Relaxed structures from a DFT study of interstitial H at the (110) twin boundary in monoclinic HfO2

They can include metastable forms and reference structures, such as a clean host or a free molecule. Learned potentials proposed many of the starting structures, and made any amorphous part.

A periodic cell (HHf108O216, charge -1), relaxed in r2SCAN:
325
Lattice="9.7484 7.2311 0 -6.1364 7.2311 0 0 0 32.7046" pbc="T T T"
O 3.481 4.444 -0.002
O -2.336 8.153 0.017
O 2.959 8.152 0.016
O 8.255 8.152 0.017
Hf -3.957 6.707 0.055
Hf 1.338 6.707 0.053
Hf 6.634 6.707 0.055
O 1.121 1.155 0.337
O 0.279 8.387 0.334
O 5.574 8.386 0.334
O -2.813 6.316 1.711
O -0.153 6.252 1.697
O 2.481 6.316 1.71
O 5.143 6.251 1.697
O 7.777 6.317 1.712
O 4.302 13.482 1.699
Hf -0.47 0.787 1.827
Hf -1.311 8.019 1.824
Hf 3.985 8.018 1.822
O 2.26 3.255 1.879
O 1.421 10.486 1.875
O 6.715 10.485 1.874
O -0.364 2.849 2.125
Hf -1.418 4.586 2.055
Hf 3.875 4.587 2.056
O -1.204 10.082 2.121
O 4.091 10.081 2.121
Hf 3.035 11.819 2.056
O 1.147 1.044 3.213
O 0.307 8.276 3.209
O 5.602 8.275 3.209
Hf -4.019 6.518 3.443
Hf 1.275 6.518 3.44
Hf 6.571 6.519 3.444
Hf 1.233 3.052 3.624
Hf 0.39 10.286 3.615
Hf 5.686 10.284 3.615
O -2.316 7.799 3.652
O 2.983 7.796 3.651
O 8.277 7.795 3.656
O -2.612 4.774 3.84
O 0.021 4.794 3.798
O 2.682 4.775 3.843
O 5.314 4.796 3.799
O 1.841 12.007 3.842
O 4.474 12.025 3.8
O -0.153 2.585 5.296
O 2.496 2.633 5.267
O -0.993 9.819 5.286
O 4.303 9.814 5.291
O 1.659 9.867 5.257
O 6.952 9.862 5.256
O -3.954 6.889 5.444
O 1.342 6.894 5.438
O 6.635 6.893 5.444
Hf -1.356 4.352 5.516
Hf 3.935 4.35 5.518
Hf 3.097 11.582 5.518
Hf -2.257 8.146 5.68
Hf 3.042 8.141 5.678
Hf 8.338 8.144 5.687
O -1.313 6.362 5.941
O 3.98 6.358 5.952
O 3.14 13.59 5.95
O 0.367 4.605 6.747
O 5.659 4.602 6.747
O 4.819 11.83 6.75
Hf 0.449 10.044 7.035
Hf 5.744 10.037 7.036
Hf 1.283 2.816 7.067
Hf -4.907 6.604 7.231
Hf 0.388 6.611 7.225
Hf 5.69 6.605 7.231
O -2.278 4.032 7.298
O 3.012 4.033 7.305
O 2.173 11.273 7.304
O 0.017 1.141 7.428
O -0.828 8.381 7.415
O 4.47 8.37 7.424
O -3.476 8.32 7.471
O 1.821 8.331 7.462
O 7.12 8.325 7.473
O -0.992 6.134 8.883
O 4.305 6.12 8.915
O -3.647 6.156 8.874
O 1.659 6.177 8.866
O 6.951 6.159 8.874
O 3.463 13.362 8.923
O 5.762 10.439 9.042
O 0.466 10.454 9.04
O 1.3 3.222 9.069
Hf -2.205 7.879 9.12
Hf 3.086 7.883 9.121
Hf 8.401 7.913 9.147
Hf -2.261 4.45 9.312
Hf 3.035 4.438 9.317
Hf 2.193 11.688 9.32
O -1.327 2.669 9.605
O -2.178 9.88 9.596
O 3.114 9.891 9.585
O 0.33 0.909 10.449
O -0.503 8.134 10.398
O 4.769 8.122 10.418
Hf 5.723 6.338 10.664
Hf -4.864 6.363 10.684
Hf 0.431 6.354 10.67
Hf -0.458 10.141 10.844
Hf 4.827 10.137 10.84
Hf 0.379 2.974 10.948
O -3.12 7.538 10.896
O 2.123 7.619 10.89
O 7.401 7.607 10.887
O -0.88 4.718 10.986
O 1.847 4.656 11.05
O 4.469 4.665 11.048
O 3.627 11.905 11.047
O -3.477 4.593 11.091
O 0.984 11.85 11.084
O 1.758 2.351 12.426
O -1.066 2.447 12.534
O 0.8 9.734 12.523
O 6.055 9.719 12.528
O -1.799 9.729 12.563
O 3.452 9.736 12.563
Hf -2.236 4.2 12.72
Hf 3.05 4.19 12.729
O -4.734 6.599 12.708
O 5.812 6.617 12.691
O 0.509 6.67 12.696
Hf 2.238 11.442 12.746
H 0.428 4.092 12.815
Hf 7.497 7.942 12.891
Hf -3.049 7.951 12.891
Hf 2.215 7.955 12.891
O -2.044 6.164 13.133
O 3.191 6.196 13.111
O 2.389 13.45 13.092
Hf 0.462 2.757 14.213
Hf -0.368 9.906 14.325
Hf 4.909 9.912 14.339
O -3.335 4.104 14.434
O 4.625 4.375 14.373
O 3.738 11.608 14.425
O 2.082 4 14.496
Hf 4.791 6.461 14.535
O -4.302 8.19 14.544
O 1.156 11.32 14.463
Hf 3.954 13.746 14.537
O -0.817 1.035 14.597
Hf -0.516 6.46 14.575
O -1.647 8.231 14.606
O 1.008 8.171 14.579
O 3.64 8.227 14.604
O 6.286 8.161 14.564
O -0.815 4.324 14.744
O 3.165 6.138 15.979
O -2.149 6.205 16.017
O 2.324 13.396 15.972
Hf -3.188 7.902 16.241
Hf 2.157 7.851 16.245
Hf 7.438 7.866 16.238
Hf -2.507 4.177 16.314
O 1.154 2.661 16.415
Hf 2.713 4.16 16.416
O -4.842 6.532 16.37
O 0.484 6.501 16.381
O 5.766 6.488 16.365
O 0.291 9.922 16.383
O 5.601 9.91 16.363
Hf 1.884 11.416 16.37
O -2.317 9.734 16.693
O 2.962 9.734 16.671
O -1.52 2.463 16.764
O -3.716 4.584 18.011
O -1.087 4.646 18.047
O 0.728 11.81 18.038
O 3.358 11.881 18.035
O 1.561 4.591 18.06
O 4.196 4.646 18.058
Hf 4.535 10.119 18.145
Hf 0.069 2.865 18.161
O -3.506 7.642 18.233
O 1.799 7.628 18.23
O 7.097 7.602 18.227
Hf -0.767 10.109 18.171
Hf -5.124 6.304 18.409
Hf 0.16 6.308 18.423
Hf 5.457 6.309 18.411
O 4.436 8.064 18.526
O -0.016 0.821 18.566
O -0.856 8.066 18.554
O -1.568 2.62 19.581
O -2.407 9.86 19.568
O 2.893 9.861 19.551
Hf -2.53 4.381 19.752
Hf 2.763 4.386 19.789
Hf 1.926 11.615 19.775
O 1.054 3.12 20.017
Hf 8.106 7.846 19.96
Hf -2.487 7.85 19.96
Hf 2.813 7.858 19.96
O 0.213 10.354 20.013
O 5.503 10.356 19.996
O -3.933 6.117 20.203
O -1.279 6.096 20.164
O 1.359 6.125 20.212
O 4.016 6.104 20.166
O 6.651 6.113 20.209
O 3.177 13.316 20.17
O -3.765 8.266 21.616
O 1.531 8.272 21.615
O 6.823 8.265 21.616
O -0.272 1.08 21.663
O -1.114 8.318 21.661
O 4.182 8.32 21.655
O -2.601 4.006 21.784
O 2.694 4.004 21.8
O 1.858 11.229 21.792
Hf -5.201 6.546 21.858
Hf 0.091 6.55 21.862
Hf 5.388 6.55 21.86
Hf 0.985 2.76 22.021
Hf 0.147 9.994 22.023
Hf 5.446 9.998 22.012
O 0.051 4.544 22.324
O 5.346 4.543 22.323
O 4.505 11.773 22.322
O -1.635 6.302 23.114
O 3.661 6.303 23.114
O 2.82 13.53 23.115
Hf -2.562 8.091 23.381
Hf 2.736 8.092 23.38
Hf 8.029 8.089 23.38
Hf -1.671 4.296 23.562
Hf 3.628 4.298 23.575
Hf 2.787 11.527 23.571
O -4.284 6.858 23.658
O 1.011 6.861 23.658
O 6.307 6.857 23.66
O -0.457 2.529 23.787
O 2.195 2.575 23.827
O -1.297 9.761 23.789
O 1.353 9.808 23.826
O 3.999 9.76 23.787
O 6.647 9.808 23.82
O -2.941 4.732 25.23
O 2.354 4.734 25.233
O 1.514 11.964 25.233
O -0.294 4.777 25.281
O 5.002 4.777 25.283
O 4.16 12.008 25.281
O -2.6 7.687 25.401
O 2.695 7.688 25.4
O 7.99 7.688 25.401
Hf 0.918 3.012 25.465
Hf 0.078 10.243 25.466
Hf 5.374 10.243 25.462
Hf -4.322 6.452 25.663
Hf 0.973 6.452 25.663
Hf 6.269 6.452 25.664
O 0.882 1.005 25.943
O 0.041 8.236 25.944
O 5.336 8.236 25.943
O -0.769 2.772 26.779
O -1.61 10.003 26.779
O 3.685 10.003 26.778
Hf -1.729 4.547 27.018
Hf 3.566 4.548 27.022
Hf 2.726 11.778 27.021
O 1.884 3.274 27.242
Hf -1.677 7.988 27.189
Hf 3.618 7.989 27.188
Hf 8.913 7.988 27.189
O 1.043 10.504 27.242
O 6.338 10.504 27.24
O -0.477 6.224 27.408
O 4.818 6.225 27.408
O -3.124 6.27 27.437
O 2.171 6.271 27.437
O 7.466 6.271 27.438
O 3.977 13.455 27.408
O 0.537 1.171 28.91
O -2.933 8.391 28.871
O -0.305 8.402 28.91
O 2.362 8.392 28.871
O 4.99 8.403 28.91
O 7.657 8.392 28.871
O -1.84 4.243 29.051
O 3.454 4.243 29.053
Hf -4.384 6.68 29.087
Hf 0.91 6.68 29.087
Hf 6.205 6.68 29.087
O 2.614 11.474 29.052
Hf 1.765 2.927 29.239
Hf 0.924 10.158 29.239
Hf 6.22 10.158 29.237
O 0.772 4.67 29.455
O 6.066 4.67 29.455
O 5.225 11.901 29.455
O -0.643 6.505 30.689
O 4.651 6.505 30.687
Hf -1.773 8.211 30.675
Hf 3.522 8.211 30.674
Hf 8.817 8.211 30.675
O 3.81 13.736 30.688
O -3.33 6.822 30.82
O 1.965 6.822 30.819
O 7.259 6.822 30.82
O 2.966 2.709 30.941
Hf -0.822 4.415 30.882
Hf 4.472 4.415 30.883
O 2.124 9.94 30.94
O 7.419 9.94 30.939
Hf 3.631 11.646 30.883
O 0.328 2.654 30.974
O -0.514 9.886 30.974
O 4.781 9.886 30.973
O 0.79 4.754 32.339
O 6.085 4.754 32.338
O 5.244 11.985 32.339
Hf 1.825 3.064 32.611
Hf 0.984 10.295 32.608
Hf 6.279 10.295 32.607
O -1.814 4.445 32.701
O 2.639 11.678 32.701

A periodic cell (HHf108O216, charge -1), relaxed in r2SCAN:
325
Lattice="9.7484 7.2311 0 -6.1364 7.2311 0 0 0 32.7046" pbc="T T T"
O -2.266 8.062 0.012
O 3.029 8.062 0.013
O 8.324 8.062 0.013
Hf -3.906 6.651 0.08
Hf 1.39 6.65 0.081
Hf 6.684 6.651 0.081
O 0.343 8.334 0.349
O 1.185 1.103 0.35
O 5.638 8.335 0.35
O -0.105 6.218 1.713
O 5.189 6.219 1.713
O -2.764 6.274 1.738
O 2.531 6.275 1.739
O 7.826 6.276 1.74
O 4.348 13.449 1.713
Hf -0.418 0.751 1.825
Hf -1.259 7.982 1.823
Hf 4.035 7.982 1.826
O 2.346 3.183 1.883
O 1.505 10.413 1.882
O 6.799 10.413 1.884
Hf -1.368 4.548 2.047
Hf 3.927 4.549 2.045
Hf 3.086 11.779 2.045
O -0.272 2.828 2.065
O -1.112 10.059 2.062
O 4.182 10.059 2.066
O 1.185 1.006 3.23
O 0.344 8.237 3.229
O 5.639 8.237 3.231
Hf -3.969 6.486 3.452
Hf 1.327 6.487 3.453
Hf 6.621 6.487 3.455
Hf 1.296 3.017 3.615
O -2.273 7.787 3.647
Hf 0.455 10.248 3.614
Hf 5.75 10.247 3.618
O 3.023 7.786 3.651
O 8.317 7.787 3.651
O -2.549 4.733 3.837
O 0.082 4.748 3.793
O 2.746 4.734 3.836
O 5.377 4.749 3.791
O 1.905 11.966 3.836
O 4.536 11.979 3.793
O -0.09 2.554 5.289
O 2.561 2.601 5.257
O -0.932 9.788 5.281
O 1.721 9.832 5.255
O 4.365 9.786 5.289
O 7.014 9.832 5.261
O -3.877 6.844 5.448
O 1.419 6.848 5.448
Hf -1.295 4.318 5.517
Hf 4.002 4.321 5.514
O 6.712 6.848 5.451
Hf 3.162 11.551 5.513
Hf -2.188 8.112 5.675
Hf 3.109 8.112 5.685
Hf 8.402 8.111 5.681
O -1.24 6.33 5.927
O 4.057 6.332 5.931
O 3.217 13.562 5.932
O 0.428 4.569 6.744
O 5.723 4.57 6.743
O 4.883 11.799 6.749
Hf 1.354 2.781 7.032
Hf 0.515 10.012 7.027
Hf 5.808 10.01 7.04
Hf -4.836 6.573 7.228
Hf 0.456 6.577 7.222
Hf 5.75 6.576 7.232
O -2.217 4.009 7.303
O 3.078 4.011 7.296
O 2.24 11.244 7.293
O 0.085 1.108 7.416
O -0.761 8.342 7.401
O 4.538 8.34 7.417
O -3.409 8.292 7.458
O 1.888 8.298 7.466
O 7.186 8.297 7.466
O -3.568 6.129 8.868
O -0.922 6.083 8.899
O 1.732 6.134 8.853
O 4.374 6.088 8.908
O 7.025 6.14 8.867
O 3.536 13.319 8.911
O 1.378 3.191 9.034
O 0.542 10.435 9.021
O 5.833 10.415 9.045
Hf -2.138 7.86 9.113
Hf 3.153 7.853 9.141
Hf 8.459 7.856 9.122
Hf -2.189 4.416 9.323
Hf 3.106 4.42 9.315
Hf 2.272 11.653 9.315
O -1.26 2.628 9.583
O -2.122 9.857 9.573
O 3.185 9.858 9.587
O -0.413 8.12 10.309
O 0.422 0.866 10.386
O 4.868 8.095 10.386
Hf 0.505 6.333 10.639
Hf -4.776 6.311 10.674
Hf 5.812 6.314 10.674
Hf 0.462 2.88 10.835
Hf -0.37 10.11 10.815
Hf 4.906 10.097 10.848
O -3.062 7.552 10.893
O 2.21 7.562 10.901
O 7.509 7.579 10.889
O -0.744 4.647 11.037
O 4.561 4.627 11.017
O 3.714 11.865 11.046
O -3.391 4.585 11.086
O 1.891 4.601 11.08
O 1.072 11.845 11.061
O -0.907 2.44 12.538
O 1.719 2.446 12.487
O -1.749 9.665 12.518
O 0.871 9.735 12.461
O 6.165 9.675 12.498
O 0.469 6.802 12.605
O 3.527 9.641 12.566
Hf -2.116 4.183 12.741
Hf 3.186 4.172 12.722
O -4.693 6.637 12.684
O 5.923 6.636 12.689
Hf 2.319 11.384 12.734
Hf -2.984 7.924 12.903
Hf 7.597 7.933 12.896
O 3.358 6.172 12.996
Hf 2.231 7.855 12.966
O -2.025 6.17 13.129
O 2.449 13.417 13.103
O -0.474 4.385 14.215
O 4.74 4.396 14.23
Hf 0.556 2.631 14.293
Hf 4.976 9.84 14.292
Hf -0.326 9.891 14.272
O 3.923 11.586 14.251
O -3.134 3.927 14.473
O 2.21 3.896 14.481
Hf -0.34 6.449 14.522
H 1.646 6.359 14.523
Hf 4.887 6.423 14.519
O 1.273 11.276 14.456
Hf 4.031 13.658 14.518
O -0.731 0.974 14.634
O -4.217 8.122 14.604
O 3.707 8.148 14.639
O 6.38 8.136 14.608
O -1.59 8.214 14.632
O 1.053 8.434 14.64
O -2.036 6.033 15.95
O 2.445 13.298 15.99
O 3.346 6.018 16.082
Hf -3.054 7.72 16.242
Hf 2.178 7.661 16.194
O -4.713 6.347 16.343
O 5.904 6.36 16.344
Hf 7.535 7.746 16.259
O 0.989 2.752 16.36
Hf -2.665 4.138 16.439
Hf 2.683 4.098 16.447
O 0.429 6.532 16.443
O 5.42 9.976 16.357
O 0.063 10.116 16.361
Hf 1.782 11.353 16.423
O -1.611 2.458 16.727
O 2.793 9.644 16.724
O -2.455 9.637 16.777
O -3.801 4.508 18.102
O 1.505 4.532 18.082
O -1.163 4.604 18.088
O 4.146 4.572 18.118
O 0.678 11.766 18.122
O 3.295 11.818 18.076
Hf -0.004 2.839 18.176
O -3.505 7.518 18.225
O 1.809 7.51 18.231
O 7.062 7.56 18.228
Hf 4.429 10.045 18.172
Hf -0.834 10.061 18.208
Hf -5.167 6.245 18.399
Hf 5.424 6.25 18.393
O -0.07 0.766 18.478
Hf 0.126 6.263 18.452
O 4.404 7.999 18.529
O -0.894 8.013 18.57
O -1.618 2.563 19.582
O -2.472 9.79 19.604
O 2.829 9.791 19.59
Hf -2.587 4.322 19.811
Hf 2.714 4.329 19.812
Hf 1.88 11.559 19.814
O 0.994 3.057 20.026
Hf -2.538 7.787 19.983
Hf 2.763 7.782 19.973
Hf 8.052 7.789 19.974
O 0.163 10.29 20.047
O 5.447 10.28 20.031
O -1.33 6.043 20.199
O 3.971 6.045 20.187
O -3.997 6.067 20.216
O 1.312 6.063 20.245
O 6.599 6.081 20.213
O 3.128 13.286 20.173
O -3.816 8.206 21.634
O 1.483 8.211 21.634
O 6.781 8.211 21.628
O -0.321 1.028 21.667
O -1.165 8.258 21.684
O 4.136 8.257 21.679
O -2.651 3.946 21.817
O 2.643 3.945 21.819
O 1.802 11.186 21.825
Hf -5.252 6.493 21.876
Hf 0.043 6.494 21.888
Hf 5.339 6.491 21.872
Hf 0.938 2.703 22.039
Hf 0.1 9.933 22.048
Hf 5.391 9.933 22.037
O 0.003 4.485 22.34
O 5.297 4.486 22.338
O 4.455 11.718 22.332
O -1.682 6.241 23.137
O 3.613 6.242 23.129
O 2.775 13.476 23.127
Hf -2.606 8.035 23.397
Hf 2.692 8.034 23.395
Hf 7.984 8.034 23.393
Hf -1.709 4.237 23.591
Hf 3.587 4.24 23.59
Hf 2.746 11.471 23.593
O -4.329 6.802 23.675
O 0.967 6.804 23.68
O 6.261 6.804 23.673
O -0.495 2.469 23.8
O 2.154 2.516 23.843
O -1.337 9.703 23.807
O 1.316 9.748 23.848
O 3.958 9.704 23.802
O 6.609 9.748 23.843
O -2.981 4.677 25.246
O 2.314 4.677 25.246
O 1.473 11.91 25.246
O -0.332 4.721 25.295
O 4.962 4.723 25.296
O 4.121 11.954 25.295
O -2.636 7.628 25.414
O 2.661 7.625 25.413
O 7.955 7.626 25.411
Hf 0.882 2.956 25.483
Hf 0.04 10.188 25.485
Hf 5.336 10.187 25.482
Hf -4.358 6.394 25.679
Hf 0.938 6.394 25.682
Hf 6.232 6.395 25.677
O 0.851 0.951 25.961
O 0.01 8.182 25.963
O 5.305 8.183 25.961
O -0.815 2.713 26.776
O -1.656 9.945 26.779
O 3.639 9.945 26.777
Hf -1.764 4.492 27.033
Hf 3.531 4.493 27.033
Hf 2.689 11.725 27.033
Hf -1.711 7.934 27.199
Hf 3.584 7.934 27.198
Hf 8.878 7.933 27.197
O 1.84 3.229 27.26
O 0.999 10.461 27.261
O 6.293 10.461 27.261
O -0.508 6.168 27.421
O 4.787 6.169 27.42
O 3.945 13.4 27.42
O -3.153 6.214 27.452
O 2.143 6.215 27.453
O 7.437 6.215 27.451
O 0.504 1.132 28.914
O -2.969 8.348 28.873
O 2.326 8.349 28.873
O 7.621 8.348 28.873
O -0.337 8.363 28.915
O 4.958 8.364 28.914
O -1.851 4.168 29.06
O 3.443 4.168 29.06
Hf -4.419 6.631 29.096
Hf 0.876 6.631 29.097
Hf 6.171 6.631 29.096
O 2.602 11.4 29.06
Hf 1.746 2.87 29.259
Hf 0.905 10.101 29.26
Hf 6.2 10.101 29.259
O 0.765 4.62 29.478
O 6.06 4.62 29.478
O 5.218 11.851 29.478
O -0.696 6.441 30.638
O 4.598 6.441 30.637
O 3.758 13.673 30.638
Hf -1.789 8.163 30.666
Hf 3.506 8.163 30.667
Hf 8.8 8.163 30.666
O -3.373 6.799 30.827
O 1.922 6.799 30.828
O 7.216 6.799 30.828
Hf -0.84 4.365 30.887
Hf 4.455 4.366 30.887
Hf 3.614 11.597 30.887
O 0.313 2.602 30.995
O 2.949 2.659 30.973
O -0.528 9.833 30.995
O 4.767 9.833 30.995
O 2.108 9.89 30.973
O 7.403 9.89 30.973
O 0.762 4.719 32.357
O 6.056 4.72 32.357
O 5.215 11.95 32.358
Hf 1.809 3.036 32.633
Hf 0.967 10.268 32.633
Hf 6.263 10.267 32.634
O -1.847 4.448 32.697
O 3.446 4.45 32.696
O 2.605 11.682 32.696

A periodic cell (HHf108O216, charge -1), relaxed in r2SCAN:
325
Lattice="9.7484 7.2311 0 -6.1364 7.2311 0 0 0 32.7046" pbc="T T T"
Hf 1.601 2.994 0.104
O -2.095 4.483 0.103
O 3.199 4.485 0.103
O -2.317 7.92 0.122
O 2.978 7.92 0.122
O 8.273 7.921 0.122
Hf 0.758 10.225 0.105
Hf 6.055 10.225 0.103
O 2.357 11.717 0.103
Hf -3.982 6.555 0.236
Hf 1.314 6.554 0.236
Hf 6.608 6.554 0.236
O 1.128 1.021 0.496
O 0.287 8.252 0.495
O 5.581 8.252 0.495
Hf -0.492 0.705 1.943
O -2.84 6.227 1.911
O -0.186 6.177 1.871
O 2.455 6.227 1.912
O 5.109 6.178 1.871
O 7.75 6.228 1.912
Hf -1.333 7.935 1.943
Hf 3.961 7.935 1.943
O 4.267 13.409 1.871
O 2.334 3.073 2.015
O 1.494 10.304 2.014
O 6.788 10.304 2.015
O -0.267 2.81 2.07
Hf -1.442 4.498 2.14
Hf 3.853 4.499 2.14
O -1.107 10.041 2.067
O 4.186 10.041 2.07
Hf 3.012 11.73 2.139
O 1.093 0.961 3.382
O 0.252 8.192 3.381
O 5.547 8.192 3.382
Hf -4.041 6.454 3.599
Hf 1.254 6.453 3.6
Hf 6.549 6.453 3.6
Hf 1.259 2.969 3.744
Hf 0.417 10.2 3.741
Hf 5.713 10.2 3.743
O -2.354 7.781 3.777
O 2.941 7.781 3.777
O 8.235 7.782 3.778
O 0.035 4.678 3.914
O 5.33 4.678 3.912
O 4.489 11.91 3.913
O -2.587 4.673 3.951
O 2.707 4.673 3.951
O 1.866 11.905 3.95
O -0.134 2.513 5.423
O 2.512 2.56 5.394
O -0.975 9.744 5.42
O 4.319 9.744 5.422
O 1.671 9.792 5.39
O 6.965 9.793 5.394
Hf -1.336 4.277 5.642
Hf 3.958 4.277 5.642
O -3.913 6.796 5.592
O 1.381 6.796 5.592
O 6.677 6.797 5.592
Hf 3.119 11.509 5.639
Hf -2.232 8.073 5.812
Hf 3.063 8.072 5.811
Hf 8.358 8.074 5.812
O -1.275 6.293 6.054
O 4.02 6.293 6.053
O 3.179 13.525 6.053
O 0.384 4.531 6.88
O 5.68 4.531 6.877
O 4.838 11.763 6.879
Hf 1.309 2.743 7.168
Hf 0.467 9.971 7.158
Hf 5.762 9.974 7.165
O -2.254 3.966 7.438
O 3.04 3.966 7.438
Hf -4.883 6.537 7.365
Hf 0.412 6.536 7.366
Hf 5.707 6.536 7.366
O 2.2 11.197 7.433
O 0.036 1.071 7.559
O -3.448 8.253 7.602
O -0.805 8.301 7.557
O 1.848 8.254 7.601
O 4.49 8.301 7.557
O 7.142 8.256 7.604
O -0.96 6.043 9.048
O 4.336 6.042 9.046
O -3.607 6.096 9.009
O 1.688 6.096 9.009
O 6.984 6.097 9.008
O 3.494 13.277 9.048
O 1.325 3.166 9.173
O 0.486 10.4 9.161
O 5.78 10.398 9.17
Hf -2.178 7.813 9.261
Hf 3.117 7.814 9.262
Hf 8.412 7.818 9.263
Hf 2.22 11.615 9.445
Hf -2.235 4.383 9.453
Hf 3.057 4.384 9.453
O -2.165 9.814 9.743
O 3.127 9.814 9.749
O -1.323 2.586 9.753
O 0.396 0.84 10.498
O -0.442 8.068 10.488
O 4.851 8.07 10.49
Hf -4.823 6.278 10.797
Hf 0.474 6.276 10.8
Hf 5.766 6.276 10.797
Hf -0.425 10.069 10.946
Hf 0.415 2.84 10.972
Hf 4.869 10.066 10.964
O -3.097 7.497 11.059
O 2.208 7.484 11.063
O 7.491 7.499 11.058
O -3.45 4.556 11.23
O -0.8 4.614 11.197
O 1.845 4.554 11.233
O 4.496 4.606 11.189
O 1.005 11.789 11.221
O 3.656 11.841 11.186
O 1.685 2.401 12.646
O 0.859 9.622 12.603
O 6.135 9.628 12.634
O -0.956 2.369 12.681
O -1.784 9.587 12.667
O 3.502 9.597 12.671
O -4.795 6.667 12.819
O 0.5 6.678 12.828
O 5.794 6.669 12.819
Hf -2.167 4.127 12.864
Hf 3.129 4.125 12.868
Hf 2.293 11.359 12.853
Hf -3.073 7.901 13.062
Hf 2.235 7.897 13.063
Hf 7.521 7.905 13.062
O -2.117 6.136 13.325
O 3.176 6.129 13.325
O 2.329 13.363 13.31
O 4.777 4.345 14.245
O 3.93 11.585 14.249
O -0.523 4.353 14.26
Hf -0.347 9.802 14.343
Hf 0.471 2.586 14.422
Hf 4.919 9.82 14.404
O -3.172 3.884 14.617
O 2.119 3.908 14.628
Hf 4.844 6.386 14.65
O 1.28 11.099 14.607
Hf 3.983 13.619 14.645
Hf -0.457 6.386 14.651
O -4.28 8.083 14.831
O 1.013 8.104 14.847
O 6.316 8.082 14.833
O -1.647 8.171 14.834
O 3.658 8.172 14.804
O 8.951 8.164 14.811
O -1.976 5.985 16.192
O 3.338 6.058 16.198
H -1.935 9.886 16.249
O 2.46 13.232 16.17
O 0.716 6.044 16.41
O -4.65 6.121 16.43
O 5.967 6.08 16.424
O -0.253 10.09 16.444
O 0.717 2.843 16.476
Hf -3.12 7.602 16.466
Hf 2.217 7.735 16.484
Hf 7.499 7.68 16.477
O 5.164 10.042 16.461
Hf -2.896 4.136 16.598
Hf 2.269 4.354 16.589
Hf 1.503 11.443 16.585
O -2.759 9.712 16.757
O -1.881 2.436 16.861
O 2.523 9.717 16.857
O -1.4 4.498 18.238
O 3.875 4.485 18.206
O 3.048 11.756 18.236
O -0.499 0.624 18.339
Hf -0.247 2.743 18.299
O 1.213 4.469 18.329
O 1.342 7.626 18.345
O 6.649 7.61 18.349
O -3.933 7.652 18.342
O -1.339 7.886 18.323
O 3.947 7.877 18.32
Hf 4.194 10.002 18.286
O 0.401 11.668 18.312
O 5.704 11.688 18.281
Hf -1.047 9.995 18.406
Hf -0.151 6.183 18.506
Hf 5.147 6.179 18.458
Hf 4.323 13.414 18.48
O -1.825 2.479 19.73
O -2.653 9.725 19.721
O 2.629 9.723 19.729
Hf -2.83 4.219 19.953
Hf 2.461 4.234 19.964
Hf 1.641 11.473 19.974
O 0.795 2.871 20.13
Hf -2.852 7.713 20.1
Hf 2.448 7.721 20.091
Hf 7.739 7.71 20.092
O 5.235 10.123 20.12
O -1.602 6.033 20.23
O 3.69 6.023 20.231
O -0.038 10.113 20.161
O -4.283 6.031 20.281
O 1.004 6.037 20.297
O 6.3 6.018 20.284
O 2.851 13.255 20.258
O -4.08 8.13 21.741
O 1.218 8.14 21.743
O 6.51 8.127 21.738
O -0.597 0.946 21.765
O -1.44 8.186 21.756
O 3.861 8.173 21.756
O -2.945 3.896 21.939
O 2.353 3.892 21.942
Hf -0.228 6.423 22.008
Hf 5.069 6.41 21.993
O 1.514 11.126 21.957
Hf 4.225 13.649 22.001
Hf 0.669 2.61 22.172
Hf -0.162 9.834 22.211
Hf 5.123 9.841 22.167
O -0.282 4.399 22.389
O 5.012 4.392 22.393
O 4.172 11.629 22.39
O -1.939 6.157 23.221
O 3.359 6.154 23.222
O 2.521 13.39 23.232
Hf 2.44 7.947 23.514
Hf -2.86 7.952 23.516
Hf 7.729 7.95 23.514
Hf -1.957 4.153 23.716
Hf 3.338 4.152 23.719
Hf 2.503 11.384 23.726
O -4.584 6.72 23.787
O 0.71 6.722 23.789
O 6.005 6.717 23.783
O -0.739 2.389 23.907
O -1.576 9.618 23.918
O 3.721 9.616 23.905
O 6.359 9.665 23.947
O 1.906 2.432 23.952
O 1.073 9.662 23.97
O -3.22 4.593 25.361
O -0.576 4.65 25.392
O 2.077 4.591 25.365
O 4.723 4.645 25.397
O 1.236 11.825 25.368
O 3.883 11.877 25.398
O -2.86 7.529 25.52
O 2.438 7.523 25.52
O 7.727 7.532 25.519
Hf 0.645 2.88 25.616
Hf -0.194 10.109 25.628
Hf 5.101 10.108 25.615
Hf -4.589 6.309 25.806
Hf 0.707 6.307 25.808
Hf 6 6.308 25.803
O 0.631 0.875 26.087
O -0.209 8.106 26.092
O 5.085 8.106 26.087
O -1.072 2.625 26.854
O -1.912 9.856 26.861
O 3.381 9.856 26.854
Hf -1.995 4.416 27.155
Hf 3.3 4.417 27.157
Hf 2.46 11.647 27.16
Hf -1.938 7.852 27.317
Hf 3.357 7.852 27.316
Hf 8.652 7.854 27.315
O 1.586 3.179 27.401
O 0.747 10.412 27.407
O 6.04 10.41 27.4
O -0.725 6.083 27.54
O 4.572 6.083 27.54
O 3.729 13.315 27.539
O -3.369 6.134 27.576
O 1.928 6.133 27.579
O 7.222 6.136 27.575
O 0.281 1.079 29.026
O -3.192 8.284 28.989
O -0.56 8.311 29.028
O 2.103 8.286 28.989
O 4.736 8.311 29.027
O 7.398 8.286 28.987
O -2.031 4.045 29.175
O 3.264 4.046 29.178
Hf -4.641 6.563 29.221
Hf 0.654 6.562 29.221
Hf 5.949 6.562 29.22
O 2.423 11.277 29.179
Hf 1.546 2.791 29.407
Hf 0.704 10.021 29.411
Hf 5.999 10.022 29.406
O 0.589 4.555 29.64
O 5.884 4.555 29.641
O 5.043 11.786 29.639
O -0.959 6.348 30.666
O 4.336 6.349 30.666
O 3.495 13.58 30.667
Hf -1.988 8.099 30.772
Hf 3.308 8.099 30.772
Hf 8.602 8.099 30.771
Hf -1.043 4.296 31.012
Hf 4.251 4.296 31.013
O -3.618 6.78 30.961
O 1.677 6.781 30.961
O 6.972 6.781 30.961
Hf 3.411 11.527 31.015
O 0.12 2.527 31.145
O 2.752 2.595 31.15
O -0.722 9.758 31.147
O 4.574 9.758 31.145
O 7.205 9.827 31.148
O 1.911 9.827 31.152
O 0.529 4.672 32.511
O 5.823 4.673 32.512
O 4.982 11.903 32.513
